{"compound": "Be8 Na6 O11", "space_group": "P-1", "method": "r²SCAN", "bulk modulus [GPa]": 75}
{"compound": "Co3N", "space_group": "P6322", "system": "(10-10) surface", "method": "r²SCAN", "γ_surf [J/m²]": 1.81}